{"formula": "NiPd₄Ag₃", "sg": "Fmmm, No. 69", "xc": "PBEsol", "electronic DOS in a window of about ±0.4 eV centered on the Fermi energy [states/eV per atom]": 0.994, "spin polarisation of the electronic states near the Fermi level [%]": -28.79, "largest on-site spin moment [Bohr magnetons]": 0.647, "mixing energy relative to Pd₅Ag₃ and Ni₅Ag₃ in the Fmmm structure [meV atom⁻¹]": 5.215}
{"formula": "Zr₃Se₄", "sg": "P1̄, No. 2", "xc": "TM", "electronic DOS in a window of about ±0.4 eV centered on the Fermi energy [states/eV per atom]": 0.583}
{"formula": "1T-SiTe2", "sg": "P-3m1", "case": "Bi substituting for Te, 1 in 36", "xc": "TASK", "remark": "doubtful", "electronic DOS in a window of about ±0.4 eV centered on the Fermi energy [states/eV per atom]": 0.268}
{"formula": "FeIr₃", "sg": "Pm3̄m, No. 221", "case": "Mg incorporated on the Fe sublattice, 1 in 8", "xc": "HSE06", "electronic DOS in a window of about ±0.4 eV centered on the Fermi energy [states/eV per atom]": 0.690, "spin polarisation of the electronic states near the Fermi level [%]": 3.66, "largest on-site spin moment [Bohr magnetons]": 3.648}
{"formula": "4Hb-TaS₂", "sg": "P6₃/mmc, No. 194", "case": "Zn incorporated on the Ta sublattice (site 2 of 2), 1 in 12", "xc": "r2SCAN+D3(BJ)", "electronic DOS in a window of about ±0.4 eV centered on the Fermi energy [states/eV per atom]": 0.455}
{"formula": "SrRuIrSi₂", "sg": "I4̄m2, No. 119", "case": "Mo incorporated on the Ru sublattice, 1 in 5", "xc": "OFR2", "electronic DOS in a window of about ±0.4 eV centered on the Fermi energy [states/eV per atom]": 0.432}
{"formula": "Pd₃Se", "sg": "Cmcm, No. 63", "case": "N incorporated on the Se sublattice, 1 in 8", "xc": "PBEsol", "electronic DOS in a window of about ±0.4 eV centered on the Fermi energy [states/eV per atom]": 0.648}
{"formula": "TaMoN", "sg": "P4/nmm", "case": "Nb substituting for Ta, 1 in 8", "xc": "HISS", "electronic DOS in a window of about ±0.4 eV centered on the Fermi energy [states/eV per atom]": 0.202}